DFT results

OH-terminated amorphous Al2O3 (7.2 OH nm⁻²), reaction O-[C4H11Si]* + MoO2Cl2 → O-MoOCl2(O[C4H11Si])* at a full inhibitor layer of butylsilane (bound by SiH3(nBu) + H* → SiC4H11* + H2; 2.7 per nm²), less one molecule per cell,, lateral cell area: 1.11 nm²; ωB97M-V//r2SCAN+rVV10 (remark: not checked against measurements; an unconfirmed saddle; one patch of a glass that a learned potential made; the slab has a lower form; the top may be a constrained point on the way into the layer); E_TS − E(separated reactants) -0.11 eV; reaction barrier from the adsorbed state 0.62 eV
bare amorphous HfO2 surface, reaction [C6H6N]* + Ru(tmm)(CO)3 → [C6H6N]Ru(tmm)(CO)2* + CO (Ru(tmm)(CO)3 = tricarbonyl(trimethylenemethane)ruthenium) at a full inhibitor layer of aniline (bound by aniline → C6H6N* + H*; 1.7 per nm²), less one molecule per cell,, lateral cell area: 1.19 nm²; r2SCAN+rVV10 (remark: an unconfirmed saddle; one patch of a glass that a learned potential made; the reference layer relaxed to a lower form); net Bader charge of the reacting N atom at the TS -1.29 e; net Bader charge of the reacting Ru atom at the TS 0.90 e; net Bader charge of the reacting C atom at the TS 1.11 e
bare Ru(0001) surface, reaction C11H19O2* + H2O → Hthd + OH* at a full inhibitor layer of 2,2,6,6-tetramethyl-3,5-heptanedione (enol) (bound by Hthd → C11H19O2* + ½ H2; 1.9 per nm²), lateral cell area: 1.57 nm²; r2SCAN+rVV10 (remark: the reference surface relaxed to a lower form); H–O separation at the saddle point for the bond that forms 0.98 Å; O–H separation at the saddle point for the bond that breaks 1.89 Å; O-Ru interatomic distance at the TS geometry (shorter of two bonds broken in the reaction) 2.08 Å; oxygen–ruthenium distance in the transition state for the longer of the two such bonds broken in the reaction 3.00 Å; smallest of the 3 scissile carbon–ruthenium bond distances at the transition state 2.19 Å; longest of the 3 scissile C–Ru bond lengths in the TS geometry 2.42 Å
amorphous TiO2 with an OH density of 4.1 nm⁻² and an adsorbed O-Ru(cymene)(chd·H)* left by O-H* + Ru(cymene)(chd), reaction Ru(cymene)(chd·H)* + H2 → Ru(chd·H)(H2)* + cymene (with the co-reactant's H-H bond parted), 1.46 nm² slab cell, gas phase at 10 Pa; transition-state theory on rev-vdW-DF2//r2SCAN+rVV10 (remark: not checked against measurements; a lower path may exist; an approximate top, which may be no true saddle; one patch of a glass that a learned potential made; with estimated vibrations); log10 k_fwd (k_fwd in s⁻¹, adsorbed reactant) at 250 °C -5.1
bare Cu(111), tetrakis(dimethylamido)hafnium adsorbed on a full inhibitor layer of 1,3-diisopropylimidazol-2-ylidene (bound by IiPr → IiPr*; 1.3 per nm²), 1.48 nm² cell; transition-state theory on optB88-vdW//r2SCAN+rVV10 (remark: not checked against measurements; with estimated vibrations); Arrhenius activation energy of molecular desorption at 250 °C 1.03 eV; log10 of the molecular desorption rate constant in s⁻¹ at 150 °C 6.9; log10 of the molecular desorption rate constant in s⁻¹ at 250 °C 9.2; log10 of the molecular desorption rate constant in s⁻¹ at 350 °C 10.8
TiN (100), bare, reaction Ru(tmm)(CO)3 → Ru(tmm)(CO)2* + CO* (Ru(tmm)(CO)3 = tricarbonyl(trimethylenemethane)ruthenium) at a full inhibitor layer of 2,2,6,6-tetramethyl-3,5-heptanedione (enol) (bound by Hthd → C11H19O2* + ½ H2; 1.7 per nm²), lateral cell area: 1.78 nm²; optB88-vdW//r2SCAN+rVV10 (remark: not checked against measurements); ΔE, separated reactants → adsorbed products -0.03 eV
OH-terminated amorphous SiO2 (4.1 OH nm⁻²), reaction O-H* + Y(MeCp)3 → O-Y(MeCp)2* + MeCpH (Y(MeCp)3 = tris(methylcyclopentadienyl)yttrium) at a full inhibitor layer of (dimethylamino)trimethylsilane (bound by SiMe3(NMe2) + H* → SiC3H9* + C2H7N; 2.8 per nm²), lateral cell area: 1.45 nm²; r2SCAN+rVV10 (remark: not checked against measurements; a product has no bond to the surface, and might desorb; a spectator ligand has slipped on or left its metal; one patch of a glass that a learned potential made; other bonds change too; the slab has a lower form); ΔE, separated reactants → adsorbed products 1.86 eV; overall reaction energy, separated reactants to separated products 2.33 eV
bare W(110) surface, reaction C3H7O* + H2O → iPrOH + OH* at a full inhibitor layer of isopropanol (bound by iPrOH → C3H7O* + ½ H2; 4.0 per nm²), lateral cell area: 1.48 nm²; optB88-vdW//r2SCAN+rVV10 (remark: r2SCAN+rVV10 missed its lab check on layers' densities and losses); ΔE, separated reactants → adsorbed products -0.37 eV; overall reaction energy, separated reactants to separated products 0.70 eV; reaction energy from the separated reactants to the separated products, with the surface annealed 0.47 eV; gaseous product desorption energy 1.07 eV
amorphous MoO3 with 4.1 OH per nm² (a model of molybdenum's native oxide), reaction Ru(tmm)(CO)3 → Ru(tmm)(CO)2* + CO (Ru(tmm)(CO)3 = tricarbonyl(trimethylenemethane)ruthenium) at a full inhibitor layer of ethanol (bound by EtOH + OH* → C2H5O* + H2O; 3.4 per nm²), less one molecule per cell,, 1.46 nm² cell; optB88-vdW//r2SCAN+rVV10 (remark: not checked against measurements; one patch of a glass that a learned potential made); ΔE, separated reactants → adsorbed products 0.29 eV; overall reaction energy, separated reactants to separated products 0.44 eV
bare Mo(110) surface, reaction MoO2Br2 → MoO2Br* + Br* at a full inhibitor layer of butanethiol (bound by BuSH → C4H9S* + ½ H2; 5.9 per nm²), 1.54 nm² slab cell, gas phase at 10 Pa; transition-state theory on r2SCAN+rVV10 (remark: not checked against measurements; from a constrained structure, not a true saddle; other bonds change too; the adsorbed precursor is ionized, so this holds only at about one per cell; the inhibitors move aside, over an unknown barrier; the top may be a constrained point on the way into the layer; with estimated vibrations); log₁₀ of the net reaction rate per surface site (s⁻¹) at 250 °C, side reactions ignored -12.0; log₁₀ of the net reaction rate per surface site (s⁻¹) at 400 °C, side reactions ignored -9.5; log₁₀ of the net reaction rate per surface site (s⁻¹) at 550 °C, side reactions ignored -8.0
hydroxylated rutile SnO2(110), with 4.7 terminal OH and 4.7 bridging OH per nm², MoCl5 adsorbed on a full inhibitor layer of (dimethylamino)trimethylsilane (bound by SiMe3(NMe2) + H* → SiC3H9* + C2H7N; 2.3 per nm²), less one molecule per cell,, 1.29 nm² cell; r2SCAN+rVV10 (remark: sensitive to the slab's thickness); shortest distance from the molecule's Cl to the surface's H 2.28 Å; shortest distance from the molecule's Mo to the surface's O 2.08 Å; vertical position of the precursor's Mo atom relative to the topmost non-hydrogen atom of the unperturbed layer, positive above -0.3 Å; q_Bader of the adsorbed molecule -0.19 e